Crystal, Symmetry, Theory, Bulk modulus [GPa]
CuAgBi, P63mc, PBEsol, 72
RuPt2Li, P4/mmm, PBEsol, 139